DFT results

orthorhombic TaNb3Bi4 [Pmm2, orthorhombic], at 1.5 GPa by PET-OMAD-S (machine-learned potential) => volume 22 Å³/atom
rhombohedral SbFeO3 [R3c, rhombohedral], ISPIN = 1 by DFT (LDA) => volume 10 Å³/atom